Computed values

At the r2SCAN+D3(BJ) level, the neutral Ta vacancy in WTaS2Se2 (P-6m2) (24-atom cell) shows a density of states within about 0.4 eV of the Fermi level of 0.361 states/eV per atom.
According to r²SCAN, MoWTaN3 (R3) has a density of states within about 0.4 eV of the Fermi level of 0.472 states/eV per atom.
According to r²SCAN, ZrHf4N5 (C2/m) has a density of states within about 0.4 eV of the Fermi level of 0.299 states/eV per atom.
According to PBE, BiSnSr2P2 (P4mm) has a density of states within about 0.4 eV of the Fermi level of 0.289 states/eV per atom, a shear modulus (Hill average) of 21.90 GPa, a Young's modulus (Hill average) of 55.86 GPa, an elastic constant C11 of 68.92 GPa, an elastic constant C12 of 42.32 GPa and an elastic constant C13 of 14.47 GPa.
At the RPBE level, the neutral N vacancy (next to 6 Hf) in Zr2Hf2CN3 (P-6m2) (32-atom cell) shows a density of states within about 0.4 eV of the Fermi level of 0.281 states/eV per atom.
According to PBE, rutile MoO2 (P42/mnm) has a density of states within about 0.4 eV of the Fermi level of 0.421 states/eV per atom, a spin polarisation near the Fermi level of 54.79 % and a largest spin moment on one atom of 1.810 μB.
According to r²SCAN, Mn2GaAlSn2 (P4mm) has a density of states within about 0.4 eV of the Fermi level of 0.454 states/eV per atom, a spin polarisation near the Fermi level of -32.15 % and a largest spin moment on one atom of 3.472 μB.
According to PBEsol, A15 V3Ge (Pm-3n) has a density of states within about 0.4 eV of the Fermi level of 1.275 states/eV per atom.
At the PBE level, Mo5B2Si (Fmmm) shows a density of states within about 0.4 eV of the Fermi level of 0.609 states/eV per atom.
According to PBE, Au6Pt6WMo3 (I4mm) has a density of states within about 0.4 eV of the Fermi level of 1.164 states/eV per atom, a spin polarisation near the Fermi level of 8.57 %, a largest spin moment on one atom of 2.262 μB and an energy of mixing from Mo2Pt3Au3 and W2Pt3Au3 in the P4mm structure of -27.73 meV/atom.
According to PBEsol, the neutral Al vacancy in Al2CuAg (Pmmm) (32-atom cell) has a density of states within about 0.4 eV of the Fermi level of 0.294 states/eV per atom.
According to vdW-DF-cx, a neutral Se-on-Mo antisite defect (next to 6 S) in Mo2Sn2S7Se (Pm) (24-atom cell) has a density of states within about 0.4 eV of the Fermi level of 0.323 states/eV per atom.
At the PBE level, Os8ScLu3 (P3m1) shows a density of states within about 0.4 eV of the Fermi level of 0.925 states/eV per atom and an energy of mixing from LuOs2 and ScOs2 in the P63/mmc structure of 0.941 meV/atom.
At the LDA level, a free-standing 2D crystal of ReWMoS5Se (remark: doubtful) shows a density of states within about 0.4 eV of the Fermi level of 0.453 states/eV per atom.
At the PBE level, HoY3N4 (Pm-3m) shows a density of states within about 0.4 eV of the Fermi level of 1.132 states/eV per atom, a spin polarisation near the Fermi level of -97.01 % and a largest spin moment on one atom of 3.862 μB.
According to PBEsol, the neutral Mg vacancy in half-Heusler SnCuMg (24-atom cell) has a density of states within about 0.4 eV of the Fermi level of 0.385 states/eV per atom.